First-principles data

| compound | space group | case | theory | average O 1s core-electron binding energy (CEBE) in the core-hole approach [eV] | ΔEB of O 1s (max − min over sites) [eV] |
|---|---|---|---|---|---|
| Al3 Li4 Nb1 O8 | P6_3/mmc, no. 194 | element: O | r2SCAN, with a core hole | 531.14 | 0.89 |
| melanotekite (Pb2Fe2Si2O9) | - | element: O | r2SCAN, with a core hole | 529.13 | 2.01 |
| layered LiNbO2 | - | element: O | r2SCAN, with a core hole | 530.98 | 0.00 |
| BaPrCuFeO5 | P4mm | - | r2SCAN, with a core hole | 528.43 | 0.30 |
| Al10 Li9 O19 | R3, no. 146 | element: O | r2SCAN, with a core hole | 533.43 | 0.83 |